Calculated properties

* TiVN (P3m1): PET-OMat-S (machine-learned potential) enthalpy of formation -1.2 eV per atom
* SrMgAg (Pnma): r2SCAN enthalpy of formation -0.2 eV per atom
* ZrMoGe (Pnma): TM (remark: doubtful: it includes the strain energy of another functional's geometry) enthalpy of formation -0.7 eV per atom
* Pd7Sn4Pb4 (Pm): r2SCAN enthalpy of formation -0.3 eV per atom
* SiGeSb2Se6 (R3): HSE06+D3(BJ) enthalpy of formation -0.3 eV per atom
* Sc5Al3N8 (R-3m): SOGGA (remark: doubtful: it includes the strain energy of another functional's geometry) enthalpy of formation -1.7 eV per atom
* lead zirconate (P21/c): PBEsol enthalpy of formation -2.5 eV per atom
* V5Ni (Cmmm): r2SCAN enthalpy of formation -0.1 eV per atom
* La3Zn2Al (P4/mmm): PBEsol enthalpy of formation -0.3 eV per atom
* CsH2I (Pmmn): PET-OMat-S (machine-learned potential) enthalpy of formation -0.8 eV per atom
* NiPd3Pt4Bi8 (P-3m1): PET-OMat-S (machine-learned potential) enthalpy of formation -0.2 eV per atom
* Li2ZrCoCu2Al3 (Amm2): PET-OMat-S (machine-learned potential) enthalpy of formation -0.3 eV per atom